Computed values

With DFT (PBE), we obtain for Ge₅SiN₈ [Pm] (+0.75% strain applied along the [010] axis) an average volume per atom of 12 Å3/atom.

With DFT (PBEsol), we obtain for copper aluminum ditelluride (CuAlTe₂) [P3m1] (biaxially strained by -1% in the (0001) plane) an a-axis length of 4.192 Å, a c of 7.001 Å, a calculated density of 5.389 g/cm3, a mean nearest-neighbour distance of 2.540 Å, a shortest Al–X distance (X in the first shell) of 2.550 Å and a longest Al bond length in the first coordination shell of 2.706 Å. In experiments on unstrained CuAlTe2 (chalcopyrite, I-42d), the density is 5.47 g/cm³ (298 K).

Calculations on Li₂MnO₂ [Immm] with BLYP (remark: not the ground state) yield a magnetic moment of 0.6 Bohr magnetons per atom.

With rVV10, we obtain for SnGe₇SSe₇ [Pm] (remark: doubtful) an effective mass of electrons of 0.89 m₀.